compound  space group  functional  remark  theoretical energy band gap [eV]
UZnCsTe3  Cmcm  r2SCAN+rVV10  -  0.34
Mg14HfZr  Pm  r2SCAN meta-GGA  -  0.00
Co2CeP2  I4/mmm  r2SCAN meta-GGA  -  0.00
Rb3Tb2DyTe6  C2/m  HSE06 hybrid DFT  4f levels left out  1.93
YHf3Fe8  R3m  r2SCAN meta-GGA  -  0.00
Tm2K3SbTe6  C2/m  HSE06 hybrid DFT  4f levels left out  2.52
GdRb3F6  C2  r2SCAN meta-GGA  -  6.07
Mg2Mn3CrS8  C2/m  HSE06 hybrid DFT  -  0.00
RhMnTe4  P2/m  HSE06 hybrid DFT  -  0.00
WMnO3F2  Cmcm  HSE06 hybrid DFT  -  3.70
Li(O2)4  P2/m  HSE06 hybrid DFT  -  0.25
Rh3GaLi4O8  R-3m  HSE06 hybrid DFT  -  3.37